According to r2SCAN+rVV10, BiSbS₃ (101) [Pnma, no. 62] (terminated by S over S, from the bulk band edges) has a valence band maximum below the vacuum level of 6.2 eV.